Simulation summary

formula	symmetry	functional	result	observed
Cs3RbAgI3	R-3m	r2SCAN+rVV10	density 4.52 g/cm^3; decomposition energy (negative if stable) 75 meV/atom; atomization energy per atom 2.61 eV per atom	-
TiSiTe	P4/nmm	DFT (r2SCAN)	density 5.39 g/cm^3; decomposition energy (negative if stable) 11 meV/atom; atomization energy per atom 4.55 eV per atom; density of states at the Fermi energy 0.32 per eV per atom	-
Ti3SnB4	P-6m2	DFT (r2SCAN)	density 5.69 g/cm^3; decomposition energy (negative if stable) 11 meV/atom; atomization energy per atom 6.18 eV per atom; density of states at the Fermi energy 0.27 per eV per atom	-
La4Hf3O12	R-3	DFT (r2SCAN)	density 8.21 g/cm^3; decomposition energy (negative if stable) 37 meV/atom; atomization energy per atom 7.42 eV per atom	-
La2Ni2I	P6_3/mmc	DFT (r2SCAN)	density 6.62 g/cm^3; decomposition energy (negative if stable) 11 meV/atom; atomization energy per atom 4.46 eV per atom; density of states at the Fermi energy 0.83 per eV per atom	-
tetragonal KHF2	-	r2SCAN+rVV10	density 2.51 g/cm^3; decomposition energy (negative if stable) -47 meV/atom; atomization energy per atom 3.72 eV per atom	density 2.37 g/cm³ (tetragonal, 298 K)
Li2Tl2SiTe4	Ibam	r2SCAN+rVV10	density 5.84 g/cm^3; decomposition energy (negative if stable) 18 meV/atom; atomization energy per atom 3.08 eV per atom	-
SnWO4	P2/c	DFT (r2SCAN)	density 6.49 g/cm^3; decomposition energy (negative if stable) 47 meV/atom; atomization energy per atom 5.74 eV per atom	-
AgCu2NbSe4	P-42m	DFT (r2SCAN)	density 5.38 g/cm^3; decomposition energy (negative if stable) -9 meV/atom; atomization energy per atom 3.98 eV per atom	-
Li2LuPd2	I4/mmm	DFT (r2SCAN)	density 7.90 g/cm^3; atomization energy per atom 3.74 eV per atom; density of states at the Fermi energy 0.386 per eV per atom	-
PrPd2Sn	Fm-3m	DFT (r2SCAN)	density 9.44 g/cm^3; density of states at the Fermi energy 0.668 per eV per atom	-
Pb2ZrTiO6	R3	r2SCAN+rVV10	density 8.11 g/cm^3; decomposition energy (negative if stable) 24 meV/atom; atomization energy per atom 6.09 eV per atom	-
antiperovskite Rb3AuO	Pm-3m	r2SCAN+rVV10	density 4.82 g/cm^3; atomization energy per atom 2.57 eV per atom	-
LiSc2Be6P6	P-31m	DFT (r2SCAN)	density 2.65 g/cm^3; decomposition energy (negative if stable) -3 meV/atom; atomization energy per atom 4.29 eV per atom; density of states at the Fermi energy 0.19 per eV per atom	-
Heusler Cu2ZrAl	Fm-3m	DFT (r2SCAN)	density 6.82 g/cm^3; decomposition energy (negative if stable) 7 meV/atom; atomization energy per atom 4.66 eV per atom; density of states at the Fermi energy 0.30 per eV per atom	-
LiCaHg	Pnma	DFT (r2SCAN)	density 5.50 g/cm^3; decomposition energy (negative if stable) 6 meV/atom; atomization energy per atom 1.80 eV per atom; density of states at the Fermi energy 0.56 per eV per atom	-
TbPdCuP2	I-4m2	DFT (r2SCAN)	density 8.19 g/cm^3; decomposition energy (negative if stable) 87 meV/atom; density of states at the Fermi energy 0.52 per eV per atom	-
NaAgO2	Pnma	r2SCAN+rVV10	density 5.35 g/cm^3; decomposition energy (negative if stable) 76 meV/atom; atomization energy per atom 3.27 eV per atom	-
TeI2	C2/m	r2SCAN+rVV10	density 5.38 g/cm^3; decomposition energy (negative if stable) 75 meV/atom; atomization energy per atom 1.84 eV per atom	-
CsCu3NiTe3	Pmm2	r2SCAN+rVV10	density 6.61 g/cm^3; decomposition energy (negative if stable) 93 meV/atom; atomization energy per atom 3.49 eV per atom; density of states at the Fermi energy 0.47 per eV per atom	-
Rb2Bi2Al2O7	P-3m1	DFT (r2SCAN)	density 5.17 g/cm^3; decomposition energy (negative if stable) -4 meV/atom; atomization energy per atom 4.76 eV per atom	-
Ga2GeO5	C2/c	DFT (r2SCAN)	density 6.39 g/cm^3; decomposition energy (negative if stable) 67 meV/atom; atomization energy per atom 4.89 eV per atom	Ga2GeO5 (Pnnm): density 4.98 g/cm³
cubic Laves phase CaIr2	-	r2SCAN+rVV10	density 13.34 g/cm^3; decomposition energy (negative if stable) 23 meV/atom; atomization energy per atom 6.29 eV per atom; density of states at the Fermi energy 0.61 per eV per atom	-
MnFeAl2	P4/mmm	DFT (r2SCAN)	density 5.12 g/cm^3; decomposition energy (negative if stable) 4 meV/atom; atomization energy per atom 4.05 eV per atom; density of states at the Fermi energy 0.42 per eV per atom	-